DFT results

LiCu2TaSeS3 (space group Ima2, No. 46) by TM (remark: doubtful: it includes the strain energy of another functional's geometry) -> relative energy vs. Cm ordering 1.258 meV atom⁻¹
BeMn3Te4 (space group P-4m2, No. 115) by r²SCAN -> electron effective mass m* 2.42 m_0
Rh4Co5Ni (space group P-6m2, No. 187), +1% uniaxial deformation along [11-20] by PBEsol -> volume per atom 12 A^3/atom
Hf2ZrSiC4 (space group P3m1, No. 156), P3m1 ordering, 30% unlike pairs by HSE06 -> ρ_calc 7.461 g/cm³, nearest-neighbor distance averaged over all atoms 2.052 angstrom, unit cell dimension a 3.505 angstrom, c-axis length 21.94 angstrom
K2PbCd2Te4 (space group C2/m, No. 12), +2% uniaxial deformation along [100] by r²SCAN -> elastic strain energy 1.522 meV atom⁻¹, uniaxial stress σ (positive in tension) 0.735 GPa
WMoSi3C5 (space group R3m, No. 160) by PBEsol -> unit cell dimension a 3.086 angstrom, c-axis length 41.02 angstrom, ρ_calc 6.242 g/cm³, nearest-neighbor distance averaged over all atoms 1.916 angstrom
Si2H2Cl4 (space group P2_1/c, No. 14), at 4 GPa by rVV10 -> volume per atom 18 A^3/atom
Hf2Mo3 (space group R-3m) by PBEsol -> volume per atom 17 A^3/atom
KHF2 (space group P6_3/mmc, No. 194) by PBEsol -> Hill shear modulus 5.41 GPa, modulus of elasticity (Hill average) 15.06 GPa, C11 30.01 GPa, C12 15.92 GPa, C13 18.68 GPa
MnMoIr6 (space group P-6m2, No. 187), spiral magnetic structure, 120° turn angle by LDA -> highest spin moment of any atom 1.775 Bohr magnetons
CsAgGeF6 (space group P312, No. 149) by PET-MAD-S 1.6 (machine-learned potential) (remark: without LO-TO splitting) -> maximum zone-center phonon frequency (no LO-TO splitting) 600 cm-1
IrSbTe (space group P2_13, No. 198), (111)-plane biaxial strain: -1% by HSE06 -> unit cell dimension a 6.376 angstrom, ρ_calc 11.32 g/cm³, nearest-neighbor distance averaged over all atoms 2.633 angstrom, distance from iridium to the closest atom in its first coordination shell 2.621 angstrom, maximum first-shell bond length around iridium 2.663 angstrom, strain perpendicular to the (111) plane 0.696 %; vs experiment: unstrained IrSbTe (pyrite type, P213): a = 6.397 Å (298 K, ordered), density 11.2 g/cm³ (298 K, ordered, X-ray density)